Calculated properties

| Formula | Case | Theory | Remark | Result |
|---|---|---|---|---|
| polar orthorhombic (Pca21) HfO2 with Si on 6.25% of the cation sites | (001) film at -2% biaxial strain, one quasi-random Hf30Si2O64 cell, single domain, axis 1 the long one and 3 along the polarization as counted from fluorite | DFT (LDA) | not checked against measurements | elastic stiffness constant C11 436 GPa; elastic stiffness constant C22 397 GPa; elastic stiffness constant C33 421 GPa; elastic stiffness constant C23 158 GPa; elastic stiffness constant C13 147 GPa; elastic stiffness constant C12 188 GPa |
| polar orthorhombic (Pca21) HfO2 with Sc on 6.25% of the cation sites and compensating vacancies on 1.56% of the O sites | (111) film at 0% biaxial strain, one quasi-random Hf30Sc2O63 cell, single domain, axis 1 the long one and 3 along the polarization as counted from fluorite | DFT-PBEsol | not checked against measurements | elastic stiffness constant C11 379 GPa; elastic stiffness constant C22 386 GPa; elastic stiffness constant C33 388 GPa; elastic stiffness constant C23 130 GPa; elastic stiffness constant C13 117 GPa; elastic stiffness constant C12 150 GPa |
| w-GaN:Y with Y at 8.33% of cation sites | (0001) film, εxx = εyy = +2%, single SQS cell (Ga₄₄Y₄N₄₈), single ferroelectric domain | DFT-PBEsol | not checked against measurements | elastic stiffness constant C11 278 GPa; elastic stiffness constant C12 104 GPa; elastic stiffness constant C13 94 GPa; elastic stiffness constant C33 284 GPa; elastic stiffness constant C44 86 GPa |
| wurtzite AlN with Mg on 16.7% of the cation sites and Hf on 16.7% of the cation sites | (0001) film at -3% biaxial strain, one quasi-random Al32Mg8Hf8N48 cell, single domain | DFT-PBEsol | not checked against measurements | elastic stiffness constant C11 319 GPa; elastic stiffness constant C12 158 GPa; elastic stiffness constant C13 122 GPa; elastic stiffness constant C33 288 GPa; elastic stiffness constant C44 72 GPa |
| Pca21-phase HfO₂ with silicon on 3.12% of its cation sites and charge-uncompensated vacancies on 1.56% of its O sites | zero external stress, one Hf₃₁SiO₆₃ SQS supercell, one domain, index 1 for the long axis and 3 for the polar axis, pointing along P relative to fluorite | DFT-HSE06 | not checked against measurements | elastic stiffness constant C11 349 GPa; elastic stiffness constant C22 397 GPa; elastic stiffness constant C33 396 GPa; elastic stiffness constant C23 129 GPa; elastic stiffness constant C13 96 GPa; elastic stiffness constant C12 131 GPa |
| polar orthorhombic (Pca21) ZrO2 with Sm on 6.25% of the cation sites and compensating vacancies on 1.56% of the O sites | stress-free, one quasi-random Zr30Sm2O63 cell, single domain, axis 1 the long one and 3 along the polarization as counted from fluorite | DFT-r2SCAN | not checked against measurements | elastic stiffness constant C11 330 GPa; elastic stiffness constant C22 364 GPa; elastic stiffness constant C33 363 GPa; elastic stiffness constant C23 121 GPa; elastic stiffness constant C13 102 GPa; elastic stiffness constant C12 130 GPa |
| wurtzite AlN with Ca on 12.5% of the cation sites and Zr on 12.5% of the cation sites | stress-free, one quasi-random Al36Ca6Zr6N48 cell, single domain | r2SCAN+rVV10 | not checked against measurements | elastic stiffness constant C11 296 GPa; elastic stiffness constant C12 139 GPa; elastic stiffness constant C13 117 GPa; elastic stiffness constant C33 240 GPa; elastic stiffness constant C44 92 GPa |
| w-ZnO:Be with Be at 8.33% of cation sites | fully relaxed, single Zn₄₄Be₄O₄₈ SQS, single domain | r2SCAN+rVV10 | not checked against measurements | elastic stiffness constant C11 221 GPa; elastic stiffness constant C12 133 GPa; elastic stiffness constant C13 118 GPa; elastic stiffness constant C33 234 GPa; elastic stiffness constant C44 41 GPa |
| polar orthorhombic (Pca21) HfO2 with Ca on 3.12% of the cation sites and compensating vacancies on 1.56% of the O sites | (111) film at -3% biaxial strain, one quasi-random Hf31CaO63 cell, single domain, axis 1 the long one and 3 along the polarization as counted from fluorite | r2SCAN+rVV10 | not checked against measurements | elastic stiffness constant C11 455 GPa; elastic stiffness constant C22 419 GPa; elastic stiffness constant C33 395 GPa; elastic stiffness constant C23 141 GPa; elastic stiffness constant C13 151 GPa; elastic stiffness constant C12 192 GPa |
| wurtzite GaN with La on 16.7% of the cation sites | (0001) film at 0% biaxial strain, one quasi-random Ga40La8N48 cell, single domain | r2SCAN+rVV10 | not checked against measurements | elastic stiffness constant C11 262 GPa; elastic stiffness constant C12 128 GPa; elastic stiffness constant C13 104 GPa; elastic stiffness constant C33 289 GPa; elastic stiffness constant C44 66 GPa |
| polar o-ZrO₂ with 6.25% of the cations replaced by Ce | biaxially strained (+2%) (111) film, one Zr₃₀Ce₂O₆₄ special quasi-random supercell, monodomain state, direction 1 the long axis and direction 3 the polar axis, with P measured from fluorite | DFT-r2SCAN | not checked against measurements | elastic stiffness constant C11 253 GPa; elastic stiffness constant C22 358 GPa; elastic stiffness constant C33 359 GPa; elastic stiffness constant C23 112 GPa; elastic stiffness constant C13 66 GPa; elastic stiffness constant C12 89 GPa |
| w-AlN:Yb with Yb at 33.3% of cation sites | fully relaxed, single Al₃₂Yb₁₆N₄₈ SQS, single domain | DFT-HSE06 | not checked against measurements | elastic stiffness constant C11 275 GPa; elastic stiffness constant C12 136 GPa; elastic stiffness constant C13 125 GPa; elastic stiffness constant C33 224 GPa; elastic stiffness constant C44 87 GPa |
| wz-GaN:Ca,Hf with 16.7% Ca and 16.7% Hf as percentages of all cation sites | (0001) film, εxx = εyy = +2%, single SQS cell (Ga₃₂Ca₈Hf₈N₄₈), single ferroelectric domain | DFT (LDA) | not checked against measurements | elastic stiffness constant C11 236 GPa; elastic stiffness constant C12 117 GPa; elastic stiffness constant C13 108 GPa; elastic stiffness constant C33 187 GPa; elastic stiffness constant C44 74 GPa |
| wz-AlN:Ga,La with 12.5% Ga and 12.5% La as percentages of all cation sites | fully relaxed, single Al₃₆Ga₆La₆N₄₈ SQS, single domain | DFT (LDA) | not checked against measurements | elastic stiffness constant C11 294 GPa; elastic stiffness constant C12 133 GPa; elastic stiffness constant C13 111 GPa; elastic stiffness constant C33 300 GPa; elastic stiffness constant C44 78 GPa |
| wurtzite Al₀.₆₇Sc₀.₃₃N with 2.08% Zn on the cation sublattice and 2.08% O on the anion sublattice | fully relaxed, single Al₃₁Sc₁₆ZnN₄₇O SQS, single domain | DFT (LDA) | not checked against measurements | elastic stiffness constant C11 307 GPa; elastic stiffness constant C12 161 GPa; elastic stiffness constant C13 141 GPa; elastic stiffness constant C33 174 GPa; elastic stiffness constant C44 100 GPa |
| polar orthorhombic (Pca21) Hf0.5Zr0.5O2 with Mg on 3.12% of the cation sites, compensating vacancies on 1.56% of the O sites and uncompensated vacancies on 3.12% of the O sites | stress-free, one quasi-random Zr16Hf15MgO61 cell, single domain, axis 1 the long one and 3 along the polarization as counted from fluorite | DFT-HSE06 | not checked against measurements | elastic stiffness constant C11 322 GPa; elastic stiffness constant C22 388 GPa; elastic stiffness constant C33 384 GPa; elastic stiffness constant C23 123 GPa; elastic stiffness constant C13 93 GPa; elastic stiffness constant C12 122 GPa |
| Hf₀.₅Zr₀.₅O₂ (polar orthorhombic, Pca2_1) co-doped with Al on 3.12% and Ga on 3.12% of cation sites, with charge-compensating vacancies on 1.56% of the O sublattice | zero external stress, one Hf₁₅Zr₁₅AlGaO₆₃ SQS supercell, one domain, index 1 for the long axis and 3 for the polar axis, pointing along P relative to fluorite | DFT-PBEsol | not checked against measurements | elastic stiffness constant C11 320 GPa; elastic stiffness constant C22 372 GPa; elastic stiffness constant C33 376 GPa; elastic stiffness constant C23 127 GPa; elastic stiffness constant C13 98 GPa; elastic stiffness constant C12 128 GPa |
| ZrO₂:Ba (Pca2₁, 3.12% cation-site substitution, 1.56% of O sites vacant for charge balance) | zero external stress, one Zr₃₁BaO₆₃ SQS supercell, one domain, index 1 for the long axis and 3 for the polar axis, pointing along P relative to fluorite | DFT-r2SCAN | not checked against measurements | elastic stiffness constant C11 333 GPa; elastic stiffness constant C22 349 GPa; elastic stiffness constant C33 356 GPa; elastic stiffness constant C23 116 GPa; elastic stiffness constant C13 97 GPa; elastic stiffness constant C12 123 GPa |
| polar Pca2₁ phase of Hf₀.₅Zr₀.₅O₂ with 12.5 cat.% In and 12.5 cat.% Nb | zero external stress, one Hf₁₂Zr₁₂In₄Nb₄O₆₄ SQS supercell, one domain, index 1 for the long axis and 3 for the polar axis, pointing along P relative to fluorite | r2SCAN+rVV10 | not checked against measurements | elastic stiffness constant C11 325 GPa; elastic stiffness constant C22 377 GPa; elastic stiffness constant C33 366 GPa; elastic stiffness constant C23 124 GPa; elastic stiffness constant C13 90 GPa; elastic stiffness constant C12 127 GPa |
| polar orthorhombic (Pca21) ZrO2 with Al on 12.5% of the cation sites and Nb on 12.5% of the cation sites | stress-free, one quasi-random Zr24Al4Nb4O64 cell, single domain, axis 1 the long one and 3 along the polarization as counted from fluorite | DFT-PBEsol | not checked against measurements | elastic stiffness constant C11 241 GPa; elastic stiffness constant C22 343 GPa; elastic stiffness constant C33 333 GPa; elastic stiffness constant C23 116 GPa; elastic stiffness constant C13 61 GPa; elastic stiffness constant C12 94 GPa |
| wz-AlN:Ca,Ti with 16.7% Ca and 16.7% Ti as percentages of all cation sites | (0001) film, εxx = εyy = +3%, single SQS cell (Al₃₂Ca₈Ti₈N₄₈), single ferroelectric domain | r2SCAN+rVV10 | not checked against measurements | elastic stiffness constant C11 257 GPa; elastic stiffness constant C12 109 GPa; elastic stiffness constant C13 107 GPa; elastic stiffness constant C33 186 GPa; elastic stiffness constant C44 99 GPa |
| Hf₀.₅Zr₀.₅O₂ (polar orthorhombic, Pca2_1) co-doped with Y on 12.5% and Ti on 6.25% of cation sites, with charge-compensating vacancies on 3.12% of the O sublattice | zero external stress, one Hf₁₃Zr₁₃Y₄Ti₂O₆₂ SQS supercell, one domain, index 1 for the long axis and 3 for the polar axis, pointing along P relative to fluorite | DFT-HSE06 | not checked against measurements; the polar phase is strongly distorted | elastic stiffness constant C11 346 GPa; elastic stiffness constant C22 395 GPa; elastic stiffness constant C33 398 GPa; elastic stiffness constant C23 128 GPa; elastic stiffness constant C13 103 GPa; elastic stiffness constant C12 134 GPa |
| 6.25 cat% Y-doped polar orthorhombic HfO₂ (Pca21) with charge-compensating vacancies on 1.56% of the oxygen sites and dopants sequentially filling neighboring cation layers perpendicular to the c axis | zero stress, Hf₃₀Y₂O₆₃ supercell, single domain, axis 1 ∥ long axis, axis 3 ∥ P (fluorite reference) | r2SCAN+rVV10 | not checked against measurements | elastic stiffness constant C11 394 GPa; elastic stiffness constant C22 400 GPa; elastic stiffness constant C33 389 GPa; elastic stiffness constant C23 131 GPa; elastic stiffness constant C13 118 GPa; elastic stiffness constant C12 156 GPa |
| polar orthorhombic (Pca21) ZrO2 with Ca on 3.12% of the cation sites and compensating vacancies on 1.56% of the O sites | (111) film at +2% biaxial strain, one quasi-random Zr31CaO63 cell, single domain, axis 1 the long one and 3 along the polarization as counted from fluorite | DFT-r2SCAN | not checked against measurements | elastic stiffness constant C11 256 GPa; elastic stiffness constant C22 356 GPa; elastic stiffness constant C33 362 GPa; elastic stiffness constant C23 113 GPa; elastic stiffness constant C13 71 GPa; elastic stiffness constant C12 95 GPa |